Formula	Case	Functional	Remark	B local vibrational mode (LVM) frequency, lowest of three, host frozen [cm⁻¹]	B vib. freq. (fixed host, 2nd highest of 3 modes) [cm⁻¹]	Largest of the three boron vibration frequencies in the rigid-lattice approximation [cm⁻¹]
atomic B adsorbate on the Cu(110) slab	boron coverage of 1.8 nm⁻², most stable position	rev-vdW-DF2	-	340	452	457
subsurface interstitial B under the Mo(111) surface	1.9 B atoms/nm², most stable site up to 2.15 Å deep	rev-vdW-DF2	a host atom moved far off its site	236	239	768